{"compound": "FeCuBr2I2", "space_group": "#1", "system": "+2% biaxial strain parallel to (010), zero out-of-plane strain", "method": "r2SCAN", "maximum spin magnetic moment on a single atom [μB]": 3.733, "energy relative to the unstrained structure [meV/atom]": 1.979, "average in-plane stress (tensile positive) [GPa]": 0.440}
{"compound": "CoGeF4", "space_group": "#31", "method": "PBEsol", "maximum spin magnetic moment on a single atom [μB]": 2.464}
{"compound": "MnGe4S5", "space_group": "#79", "system": "ferromagnetic", "method": "r2SCAN", "maximum spin magnetic moment on a single atom [μB]": 4.258}
{"compound": "Rb2MoF6", "space_group": "P-3m1", "method": "HSE06", "remark": "doubtful: the cells may be in different spin or electronic states, so their differences needn't come from the stated change", "maximum spin magnetic moment on a single atom [μB]": 1.737}
{"compound": "β-ZnCePO", "method": "HSE06", "maximum spin magnetic moment on a single atom [μB]": 0.936}
{"compound": "Bi2MgEu", "space_group": "#139", "method": "r2SCAN", "maximum spin magnetic moment on a single atom [μB]": 6.548}
{"compound": "GaFeO3", "space_group": "#194", "system": "up-up-down-down magnetic structure", "method": "PBEsol", "maximum spin magnetic moment on a single atom [μB]": 4.059, "energy relative to the FM-initialized state [meV per Fe atom]": -3.243, "measured": "GaFeO3 (Pc2_1n, Pna21): ordered moment 3.9 μB (for Fe, Fe1 site)"}
{"compound": "TaFeBa2O6", "space_group": "#123", "system": "+0.8% (001) biaxial strain", "method": "HSE06", "remark": "not the ground state", "maximum spin magnetic moment on a single atom [μB]": 4.240}
{"compound": "Mn4ZnSe2Te3", "space_group": "#119", "method": "HSE06", "maximum spin magnetic moment on a single atom [μB]": 4.550}
{"compound": "NiMnCo5Fe7", "space_group": "#99", "method": "PBEsol", "maximum spin magnetic moment on a single atom [μB]": 2.714}
{"compound": "MoMg2O4", "space_group": "#15", "method": "HSE06", "maximum spin magnetic moment on a single atom [μB]": 1.651}
{"compound": "Sr2NiF6", "space_group": "Cmce", "method": "PBEsol", "maximum spin magnetic moment on a single atom [μB]": 1.681}